Calculated properties

formula  space group  functional  excess enthalpy over a mechanical mixture of Fd-3m NbCr2 and Fd-3m NbMo2 [meV/atom]
Nb2Cr3Mo  R-3m, No. 166  RPA@r2SCAN  10.98